Simulation summary

At the HSE06 on r²SCAN geometries level, a Ga atom (bonded to 4 O; 2.97 Å from the defect) at an O vacancy holding one H (charge +1; as H on metal; the missing O was bonded to 4 Ga; nearest metals Ga at 1.9 Å, Ga at 2.2 Å, Ga at 2.3 Å, Ga at 2.5 Å and Ga at 3.3 Å) in amorphous In-Ga mixed oxide with a molar In-to-Ga ratio of 1:5 (remark: such values missed their lab check; a learned potential made the glass) shows a nuclear quadrupole coupling constant C_Q of ⁷¹Ga of 29.2 MHz.